Simulation summary

- monoclinic (P21/c) Hf0.5Zr0.5O2 with Lu on 12.5% of the cation sites and compensating vacancies on 3.12% of the O sites, stress-free, one quasi-random Hf14Zr14Lu4O62 cell: r2SCAN+rVV10 mean Born effective charge of Lu 3.81 e, mean Born effective charge of Hf 5.10 e, mean Born effective charge of Zr 5.17 e, mean Born effective charge of O -2.57 e
- baddeleyite (zirconium oxide), point defect F_O, charge 0, spin 1/2, on the O site with 3 Zr at a mean 2.09 Å, about C1 symmetry, nucleus: Zr with 7 O at 2.03 to 2.29 Å, 3.95 Å from the atom with the most spin: DD-PBE0 on HSE06 geometries (remark: hardly checked against measurements for such a metal; much of the isotropic part may be the PAW potential's error; the isotropic part is numerically unsure by about 3 MHz; the orbital term is left out, and may be large; the isotropic part lacks core polarization) isotropic ⁹¹Zr hyperfine coupling a 5.98 MHz
- the aqueous cleavage of the Ga-As bond of GaCl2(H2O)-AsH2 (a cluster model of GaAs) by HBr, 3 further explicit waters, etchant at 1 mol/L, its parts already together, a path on which the metal first binds the new group: r2SCAN-D4/SMD//B3LYP-D4 (remark: this method missed its lab check; the change with temperature is unreliable; the metal has fewer neighbors than in many solids, so may react far more easily than its film; the metal may hold too few waters; ωB97M-V's barriers on metals are below measured ones) log10 of the Eyring rate per bond in s⁻¹ (80 °C, 1 mol/L of preassociated etchant) 6.3
- adsorbate-free Ir(111), surface Ir atom (bonded to 9 Ir, and to Mo of the adsorbate; level with the adsorbate-free surface's top heavy atom; one of 2 alike) beside reacted Mo(CO)6 (split into C4MoO4 (on Ir) and 2 × CO (on Ir)), surface coverage 0.98 nm⁻²: r2SCAN on r2SCAN+rVV10 geometries (remark: other products may be lower) Bader charge of Ir (ground state) -0.11 e, Bader charge of Ir (with the core hole, counting its charge) -0.27 e
- an isolated pair of neutral B and C atoms, lowest electronic state found, head-on collision, by centre-of-mass energy: scalar-relativistic r2SCAN (remark: not checked against measurements) distance of closest approach (at 1000 eV) 0.1766 Å, distance of closest approach (at 3000 eV) 0.0878 Å
- CH₃N(C)CH₂ on W(110): RPBE//rev-vdW-DF2 (remark: the same calculation in rev-vdW-DF2 missed its lab check) formation energy (against CH4(g), NH3(g) and H2(g)) 3.49 eV
- aminated monoclinic HfO2(001), with 3.8 bridging NH2 and 3.8 bridging OH per nm², reaction NH2* + BuSH → SBu* + NH3 (BuSH = butanethiol), 1.06 nm² cell: r2SCAN+rVV10 (remark: the slab has a lower form) H-N distance at the transition state (a bond that the reaction forms) 1.38 Å, Hf-S distance at the transition state (a bond that the reaction forms) 2.83 Å, S-H distance at the transition state (a bond that the reaction breaks) 1.60 Å, Hf-N distance at the transition state (a bond that the reaction breaks, shorter of two) 2.36 Å, Hf-N distance at the transition state (a bond that the reaction breaks, longer of two) 2.46 Å, lower bound on the transition state's imaginary frequency 817 cm-1
- clean copper (111) surface, inhibitor layer of 1-hexyne (bound by BuCCH → C6H9* + ½ H2), 1.48 nm² of surface per supercell: rev-vdW-DF2//r2SCAN+rVV10 (remark: r2SCAN+rVV10 missed its lab check on layers' densities and losses) reaction energy per added molecule (from 4 to 4.7 per nm²) -0.63 eV, reaction energy per added molecule (from 4.7 to 5.4 per nm²) -0.85 eV, reaction energy per added molecule (from 5.4 to 6.1 per nm²) -1.22 eV, reaction energy per added molecule (from 6.1 to 6.7 per nm²) 1.15 eV
- InGaZnO₄ with an amorphous structure, O atom (neighbours Ga at 2.04 Å (which has 5 O), In at 2.12 Å (6 O), In at 2.13 Å (5 O), In at 2.49 Å (5 O); 2.61 Å from the defect) at an O vacancy (charge +1; the missing O was bonded to 3 In and 1 Zn; nearest metals In at 2.1 Å, In at 2.3 Å, In at 2.4 Å, Zn at 2.4 Å and Zn at 3.0 Å): HSE06 on r2SCAN geometries (remark: a learned potential made the glass; it may ionize in a larger cell; this form is never the stable one in HSE06) net s spin on the atom (in its PAW sphere) 0.011 electrons, net p spin on the atom (in its PAW sphere) 0.030 electrons
- reaction Fe(C₂H₄)(CO)₄(g) + e⁻ → Fe(C₂H₄)(CO)₃⁻(g) + CO⁺(g) + e⁻: B2GP-PLYP-D3(BJ)//ωB97X-D3(BJ) (remark: not checked against measurements; the double hybrid and the other functionals disagree; spin-contaminated) thermochemical threshold energy at 0 K 15.40 eV
- gas-phase dissociation InH3(SMe2) → InH2(SMe2) + H: ωB97M-V//ωB97X-D3(BJ) (remark: not checked against measurements) bond dissociation energy at 0 K 3.15 eV
- diffusion of subsurface N toward the Si-terminated IrSi(011) surface, axes b < a < c, 1.3 N atoms/nm², from its most stable site up to 2.15 Å deep to that on the surface: RPBE + harmonic transition-state theory on rescaled rev-vdW-DF2 geometries and vibrations (remark: not checked against measurements; a whole plane shifted sideways, so it may depend on the slab's size) log10 of the rate constant in s⁻¹ (200 °C) 5.6, log10 of the rate constant in s⁻¹ (300 °C) 6.9, log10 of the rate constant in s⁻¹ (400 °C) 7.9
- threefold-coordinated Si atom with one dangling bond and three C neighbours, near the interface between SiO₂ and 4H-SiC(112̄0), 0.8 Å into the 4H-SiC from interface 2, total charge +1, reaction: Si-H + H in a bond of the channel → bare Si + H2: r2SCAN meta-GGA (remark: one path at one site in one model; an end point may not be fully relaxed; a higher saddle may be missing; more than one step, with one saddle converged; the same calculation in HSE06 missed its lab check) energy of the transition state relative to the neutral dangling bond alone, H2 in the gas and a hole at the valence edge of 4H-SiC 0.41 eV
- the reaction CH3CH2CH* → CH3CH2C* + H* on Si-terminated TiSi(210) (axes b < c < a): rev-vdW-DF2 (remark: this method missed its lab check) activation barrier from the adsorbed reactant 0.92 eV
- zinc-blende gallium monoarsenide [No. 216], point defect Re_Ga, neutral charge state: PBEsol (partly with r2SCAN force constants) + T-matrix and Boltzmann transport (remark: the same calculation in r2SCAN missed its lab check; from a small supercell, whose images affect the defect strongly) lattice thermal conductivity at 300 K (1e17 defects/cm³) 35.9 W/(m K), lattice thermal conductivity at 300 K (1e18 defects/cm³) 35.7 W/(m K), lattice thermal conductivity at 300 K (1e19 defects/cm³) 33.5 W/(m K), lattice thermal conductivity at 300 K (1e20 defects/cm³) 23.9 W/(m K), lattice thermal conductivity at 300 K (1e21 defects/cm³) 10.6 W/(m K)
- the reaction AlH2(N(CH3)3)* → AlH2* + N(CH3)3* on Ru(0001): harmonic transition-state theory on optB88-vdW//rev-vdW-DF2 (remark: the same calculation in rev-vdW-DF2 missed its lab check on barriers) log10 of the forward rate constant in s⁻¹ (200 °C) 1.1, log10 of the forward rate constant in s⁻¹ (300 °C) 3.3, log10 of the forward rate constant in s⁻¹ (400 °C) 4.9, log10 of the backward rate constant in s⁻¹ (300 °C, per site at unit coverages) 7.2
- α-gallia [No. 167], point defect Mo_Ga, charge state +3: r2SCAN meta-GGA displacement of Mo from the lattice site 0.05 Å
- a-SiO₂ with a surface OH coverage of 4.1 per nm², reaction O-H* + RuCp2 → O-Ru(C5H5)* + CpH (RuCp2 = bis(cyclopentadienyl)ruthenium) at a full inhibitor layer of acetic acid (bound by AcOH + OH* → C2H3O2* + H2O; 3.4 per nm²), less one molecule per cell,, 1.45 nm² of surface per supercell: r2SCAN+rVV10 (remark: not checked against measurements; one patch of a glass that a learned potential made; the slab has a lower form) transition-state energy (relative to the separated reactants) 1.67 eV, activation barrier (from the adsorbed state) 2.28 eV, shift of the transition-state energy by the inhibitor (inhibited less uninhibited surface, each at its best site) 1.09 eV, reaction energy (from the separated reactants to the adsorbed products) 0.66 eV, reaction energy (from the separated reactants to the separated products) 1.96 eV
- CH₂F₂ on Rh(111): r2SCAN+rVV10//rev-vdW-DF2 (remark: the same calculation in rev-vdW-DF2 missed its lab check on binding energies; the slab's lower magnetic state isn't used) harmonic free energy of adsorption at 10 Pa (200 °C) 0.71 eV, harmonic free energy of adsorption at 10 Pa (300 °C) 0.92 eV, harmonic free energy of adsorption at 10 Pa (400 °C) 1.12 eV
- a-Al₂O₃ with a surface OH coverage of 7.2 per nm², reaction [C2H3O2]* + Mo(CO)6 → [C2H3O2]Mo(CO)5* + CO at a full inhibitor layer of acetic acid (bound by AcOH + OH* → C2H3O2* + H2O; 5.4 per nm²), 1.11 nm² supercell, gas pressure 10 Pa: transition-state theory on HSE06-D3(BJ)//r2SCAN+rVV10 (remark: not checked against measurements; one patch of a glass that a learned potential made; the reference layer relaxed to a lower form; the slab has a lower form; with estimated vibrations) log10 of the net rate per site in s⁻¹, ignoring competing reactions (150 °C) -9.3, log10 of the net rate per site in s⁻¹, ignoring competing reactions (250 °C) -7.5, log10 of the net rate per site in s⁻¹, ignoring competing reactions (350 °C) -6.2
- indium metal (In) [No. 139], body-centred tetragonal structure, in tension along [100], other stresses relaxed: r2SCAN meta-GGA (remark: in r2SCAN the structure is unstable, or nearly so, even before it's strained) volume change (at 1% tensile strain) 0.1 %, volume change (at 1.75% tensile strain) 0.2 %, volume change (at 2.1% tensile strain) 0.2 %, volume change (at 2.5% tensile strain) 0.2 %
- NCO⁻ + SbH₂ fragmentation channel in DEA to gaseous SbH₂(NCO): CCSD(T)//ωB97X-D3(BJ) (remark: not checked against measurements) thermochemical threshold energy at 0 K -0.38 eV
- 4H-carborundum, (B_C + N_C) complex, 4H polytype, charge +1, spin 1/2, on the hexagonal site of C and the quasi-cubic site of C, about C1 symmetry, nucleus: C with 4 Si at 1.88 to 1.93 Å, 3.06 Å from the atom with the most spin: DD-PBE0 on HSE06 geometries isotropic ¹³C hyperfine coupling a 13.8 MHz, axial ¹³C hyperfine coupling b (A∥ = a + 2b) 10.4 MHz, net spin on the atom (in its Voronoi cell) 0.094 electrons
- gas-phase reaction IrCp(CO)2 → IrCp(CO) + CO: PBE0-D3(BJ) Ir-C distance to the leaving ligand in the reactant 1.841 Å, total Wiberg-Mayer bond order to the leaving ligand 1.13, relaxed force constant of the bond that breaks 442 N/m, Bader charge on the leaving ligand in the reactant -0.18 e, electronic dissociation energy to unrelaxed fragments 325 kJ/mol